Calculations on Li on the Mg site complexed with Li on the Mg site in magnesium monoxide (charge -1, spin 1/2, about C2v symmetry, nucleus: Mg with 6 O at 2.06 to 2.14 Å, 4.78 Å from the atom with the most spin, mean of 2 alike) with HSE06 (remark: HSE06, which gave the structure, may spread the hole too far; the isotropic part lacks core polarization) yield a ²⁵Mg A-tensor eigenvalue closest to zero of 0.20 MHz, a magnesium-25 hyperfine interaction along the principal axis of second-strongest coupling of 0.50 MHz and a ²⁵Mg principal hyperfine coupling constant of largest magnitude of 0.51 MHz.